Simulation summary

| crystal | space group | system | method | isotropic ¹³C hyperfine coupling a [MHz] | axial ¹³C hyperfine coupling b (A∥ = a + 2b) [MHz] | net spin on the atom (in its Voronoi cell) [electrons] |
|---|---|---|---|---|---|---|
| C | Fd-3m | Fe on C's site, charge +1, spin 1/2, about D2d symmetry, nucleus: C with 4 C at 1.54 Å, 3.56 Å from the atom with the most spin, mean of 4 alike | DD-PBE0 on HSE06 geometries | 0.24 | 0.50 | 0.000 |